Simulation summary

With optB86b-vdW on r2SCAN geometries, we obtain for vacancy-mediated migration of Zn in titanium aluminum carbide (Ti2AlC) [P63/mmc] (substituting for Al, as a complex with a vacant Al site) (remark: the same calculation in r2SCAN missed its lab check; diffusion in real samples may be far faster) an E_a for diffusion, equilibrium c_v, vs. bulk Al of 3.75 eV.
With LAK ΔSCF on r2SCAN geometries, we obtain for a Ga atom (neighbours O at 1.86, 1.87 and 1.90 Å; H at 1.61 Å; nearest metal Ga at 3.18 Å; 1.61 Å from the defect) at an O vacancy holding one H (charge +1; as H on metal; the missing O was bonded to 3 In and 1 Ga; nearest metals Ga at 1.9 Å, In at 2.3 Å, In at 2.6 Å, In at 2.7 Å and Ga at 3.6 Å) in amorphous In-Ga oxide (In:Ga = 1:1) (remark: not checked against measurements; a learned potential made the glass; without the cell's charged background, about 0.2 eV higher per unit of positive charge) a XPS chemical shift ΔE_b of the Ga 2p level relative to its mean in the defect-free film of 0.83 eV.
Calculations on the reaction O-Si(SiCl3)Cl2* + H2O + NH3 → O-Si(SiCl3)Cl(OH)* + NH3·HCl (co-reactant's ligand exchange; following O-H* + Si2Cl6 → O-Si(SiCl3)Cl2* + HCl; the grafted Si is bonded to one O of the surface; SiCl3 = trichlorosilyl) on (101) surface of α-cristobalite SiO2 with 4.9 Q³ silanols per nm² (calculated in a cell of 1.63 square nanometers) with HSE06-D3(BJ)//r2SCAN+rVV10 with a CCSD(T) cluster correction (remark: r2SCAN+rVV10 missed its lab check on barriers) yield an E(TS) − E(adsorbed reactants) of 0.26 eV, a transition state energy E_TS referenced to the non-interacting reactants of -0.94 eV and a backward activation energy from the adsorbed product complex of 1.16 eV.
With LAK on r2SCAN geometries, we obtain for an O atom (bonded to 2 In and 1 Ga at 1.81 to 2.22 Å) in a-In–Ga–Zn–O with cation ratio In:Ga:Zn = 3:2:1 (quenched sample no. 3, free of defects) (remark: such values missed their lab check; a learned potential made the glass; the sign means little, as η is near 1) a C_Q (e²qQ/h) of ¹⁷O of 4.78 MHz.
With optB86b-vdW on r2SCAN geometries, we obtain for Zr replacing Si in tungsten silicide (WSi2) [I4/mmm] (remark: not checked against measurements; may not be converged with the cell's size) a dissolution energy of Zr with elemental bulk Zr and Si as reference states of 2.10 eV.
With optB88-vdW//rev-vdW-DF2, we obtain for CH3C(C)C(C)CH3* → CH3C(C)C(C)CH2* + H* on Al/Ru-terminated RuAl(110) (remark: the same calculation in rev-vdW-DF2 missed its lab check) an activation energy from the adsorbed reactant of 1.14 eV.
Calculations on the reaction Si-O + H2S → Si-SH + H-O of one molecule with one Si-O bond in amorphous La2Si2O7 (lowest found in a search over such bonds) with rev-vdW-DF2 on r2SCAN+rVV10 geometries (remark: the same calculation in r2SCAN+rVV10 missed its lab check on reaction energies; a learned potential made the glass; the search is unsure in glasses with a metal; the attacked bond doesn't fully break) yield an energy change on reaction, starting from the free gas and the gas-free glass (negative when favoured) of 0.63 eV.
With PBEsol on rescaled r2SCAN geometries, we obtain for an added sulfur atom in amorphous Ti35Si22N43 (single cell, transition state limiting the easiest percolating path, nearest neighbors N 1.95 Å and Ti 2.35, 2.46, 2.48, 2.50, 2.93 Å, ZPE not included) (remark: not checked against measurements; the glass itself settled at a site, which makes this unsure; the glass itself settled at a saddle, which makes this unsure; a most stable site has a host atom moved to another place, and a lower one may have been missed; for H in metallic glasses such barriers are mostly above the measured ones; a learned potential made the glass) an activation energy for diffusion of 2.55 eV.
With ωB97M-V//ωB97X-D3(BJ), we obtain for the gas-phase reaction MoCl4 + PH3 → Mo(PH2)Cl3 + HCl (remark: this method missed its lab check on activation energies) a Δ‡H at 298 K (triplet PES, referenced to separated reactants) of 93.6 kJ/mol.
With RPBE on rescaled r2SCAN geometries, we obtain for an isolated 0.67 nm thick (100) slab of niobium phosphide (NbP) [I41md] (4 atomic planes, ordered array of 2.6 F adatoms per nm² on the upper surface, at 300 K, current flow in the [010] direction) (remark: not checked against measurements) a ballistic conductance per unit width at E − E_F = -0.2 eV of 3.73 G₀/nm, a ballistic conductance per unit width at E − E_F = -0.1 eV of 3.22 G₀/nm, a ballistic conductance per unit width at E − E_F = +0.1 eV of 3.60 G₀/nm and a ballistic conductance per unit width at E − E_F = +0.2 eV of 2.97 G₀/nm.
Calculations on Os replacing Ti in rutile (TiO2) (charge 0, spin 1, about D2h symmetry, nucleus: O with 1 Os at 1.95 Å and 2 Ti at 2.00 Å, 1.95 Å from the atom with the most spin, mean of 2 alike) with r2SCAN on HSE06 geometries yield a ¹⁷O nuclear quadrupole coupling e²Qq/h of -3.16 MHz and an atomic spin population (Voronoi partitioning) of 0.120 electrons.
Calculations on N-adsorbed Si(100) (θ = 1.7 N/nm², clean starting surface: p(2×2), buckled dimers) (simulation cell with a 1.18 nm² cross-section parallel to the surface) with r2SCAN+rVV10 (remark: a rebuilt layer, which a real surface needn't reach) yield a mean Bader charge before modification of surface Si bonded to 1 N of the added atoms of -0.16 e, a mean net atomic charge (Bader) after modification, surface Si with 1 added N neighbors of 0.71 e, an average backbond length to Si before the modification for surface Si bound to 1 of the added N (intact backbonds only) of 2.354 Å and a mean bond distance from surface Si carrying 1 added N to its back-bonded Si neighbors, intact bonds, after modification of 2.367 Å.
With HSE06, we obtain for Na replacing Ga in beta-Ga2O3 [C2/m] (oct. Ga site, charge state 0) (remark: rough, as an atom is too loosely held to be harmonic) a smallest eigenvalue of the on-site force-constant matrix of Na of 5.2 eV/Å², a middle eigenvalue of the on-site force-constant matrix of Na of 9.3 eV/Å² and an on-site IFC of Na (stiffest axis) of 12.1 eV/Å².
With ωB97X-D3(BJ), we obtain for the gas-phase ligand exchange MnCp2 + AlCl3 → MnCpCl + AlCpCl2 a newly formed Mn–Cl bond distance in product 1 of 2.21 Å, a Mayer bond order between the newly bonded Mn and Cl atoms in the first product of 0.99, a Hirshfeld charge of Mn in the first product of 0.42 e, a distance between the newly bonded Al and C atoms in the second product of 2.19 Å, a Mayer bond order (MBO) of the newly formed Al–C bond in the second product of 2.18 and a net charge on Al in the second product from Hirshfeld population analysis of 0.46 e.
With DD-r2SCAN, we obtain for Hg replacing In in bixbyite In2O3 (In site with O coordination number 6 and average bond distance 2.19 Å, supercell moment 1 μB for charge 0, 0 μB for charge -1) (remark: the host also self-traps holes; from an extrapolated curve; such barriers missed their lab check, and real ones can be far lower) a classical barrier to hole trapping by the defect in charge state -1, from configuration-coordinate curves of 0.56 eV.
Calculations on Sn substituting for one Ti atom at a depth of 5.1 Å in Si/Ti-terminated TiSi(210) (axes labelled so that b < c < a) with rev-vdW-DF2 (remark: this method missed its lab check on pure metals) yield an E_sub (Sn replacing Ti, solid α-Sn and solid Ti references) of 4.56 eV.